According to HSE06, Rb$_4$TiSe$_4$ (space group P$\bar{4}$3m, cubic) has a calculated smallest valence-to-conduction band gap at the same k-point of 3.280 eV.
At the PBE+U level, CoRu$_2$P$_2$O$_{10}$ (space group P2$_1$/c, monoclinic) shows an a-axis lattice constant of 7.410 angstrom, a unit-cell parameter b of 7.538 angstrom, a unit cell dimension c of 7.220 angstrom and a ∠(a, c) of the conventional cell of 118.9 deg.
According to MACE-MPA-0 (machine-learned potential), ordered FeGe$_{0.25}$Si$_{0.75}$ (space group R3, rhombohedral) has a volume of 11.2 Å3/atom.
At the HSE06 level, a 2D form of WMo$_2$S$_6$ (biaxial strain ε$_∥$ = +1.2%) shows a calculated energy band gap of 1.85 eV.